First-principles data

Q: What does r2SCAN+U give for Co₂Pt₃O₈ (C2/m, #12)?
A: The magnetization M is 0.00 μB/atom.

Q: What does DFT-r2SCAN give for NaBaAgSiTe₄ (I4̄, #82)?
A: The magnetization M is 0.00 μB/atom.

Task: estimate the DFT-PBEsol result for Mg₁₂Se₂S₂₁ (P3, #143).
Answer: magnetization M 0.00 μB/atom

Task: estimate the HSE06+D3 result for Ag₂CuAsSe₄ (I4̄, #82).
Answer: magnetization M 0.00 μB/atom